formula & symmetry & method & result & experimental value \\
\hline
YBi$_2$O$_3$Cl$_3$ & P2$_1$/m, No. 11 & HSE06 & computed lowest direct bandgap 4.37 eV & - \\
CuSi$_4$P$_3$ & Cc, No. 9 & HSE06 & computed lowest direct bandgap 0.83 eV & - \\
LiTiF$_4$ & I4$_1$/a, No. 88 & r²SCAN+U & computed lowest direct bandgap 2.34 eV & - \\
Cs$_2$AgGaBr$_6$ & P4/mmm, No. 123 & HSEsol & computed lowest direct bandgap 1.58 eV; theoretical density 4.95 g/cm³; decomposition energy (negative if stable) 70 meV atom⁻¹ & - \\
FeF$_4$ & I4/m, No. 87 & r²SCAN+U & computed lowest direct bandgap 1.50 eV & - \\
LiCdF$_3$ & R3c, No. 161 & r²SCAN+D4 & computed lowest direct bandgap 4.50 eV & - \\
CoMnS$_2$ & Pmc2$_1$, No. 26 & HSE06 & computed lowest direct bandgap 2.53 eV & - \\
Ca$_2$ScAsO$_6$ & R-3, No. 148 & HSE06 & computed lowest direct bandgap 5.59 eV; theoretical density 4.40 g/cm³ & - \\
CsAuSb & C2/m & HSE06 & computed lowest direct bandgap 0.41 eV & - \\
RbKSn2 & C2/c & HSE06 & computed lowest direct bandgap 1.31 eV & - \\
AgYTe$_2$ & P3m1, No. 156 & HSE06 & computed lowest direct bandgap 2.41 eV & - \\
RbNaZrF6 & Cmcm & HSE06 & computed lowest direct bandgap 9.09 eV & - \\
Zn(IO3)(OH) & Cc & HSE06 & computed lowest direct bandgap 5.24 eV & - \\
Na$_3$AlP$_2$ & Ibam, No. 72 & HSEsol & computed lowest direct bandgap 2.34 eV; theoretical density 1.99 g/cm³; decomposition energy (negative if stable) -64 meV atom⁻¹ & density 1.94 g/cm³ (orthorhombic, calculated from X-ray cell) \\
RbPoF$_5$ & Ima2, No. 46 & HSE06 & computed lowest direct bandgap 6.65 eV & - \\
KCdP & P6$_3$/mmc, No. 194 & HSE06 & computed lowest direct bandgap 1.03 eV & - \\
TlGaO$_2$ & Ima2, No. 46 & HSE06 & computed lowest direct bandgap 3.39 eV & - \\
RbNaB$_2$O$_4$ & P2$_1$/m, No. 11 & r²SCAN+rVV10 & computed lowest direct bandgap 4.55 eV & - \\
LaHgAlTe$_4$ & I222, No. 23 & HSE06 & computed lowest direct bandgap 1.21 eV & - \\
LiLuW2O8 & P2/c & r²SCANh & computed lowest direct bandgap 5.05 eV; computed E$_{gap}$ with SO coupling 4.90 eV; theoretical density 7.93 g/cm³; decomposition energy (negative if stable) -24 meV atom⁻¹ & - \\
PbTh$_2$O$_4$F$_2$ & P-3m1, No. 164 & HSE06 & computed lowest direct bandgap 5.25 eV & - \\
Ba$_2$AgIO$_6$ & R-3, No. 148 & HSEsol & computed lowest direct bandgap 2.29 eV; theoretical density 6.81 g/cm³ & - \\
TiPN$_3$ & C2/c, No. 15 & HSE06 & computed lowest direct bandgap 2.10 eV & - \\
GaAlGe$_2$Te$_2$ & P2$_1$/m, No. 11 & r2SCAN & computed lowest direct bandgap 0.76 eV & - \\